Computed values

We ran PBEsol on HSE06 geometries on a Ti–Cl defect pair (Ti(Si)–Cl(C)) in 4H-carborundum (4H, charge -1, S = 1, quasi-cubic C and Si sites, approx. Cs symmetry) and found that its net unpaired spin on all carbon atoms combined is 0.39 electrons, its net unpaired spin on all chlorine atoms combined is 0.08 electrons, its net unpaired spin on all silicon atoms combined is 0.51 electrons and its net unpaired spin on all titanium atoms combined is 1.03 electrons.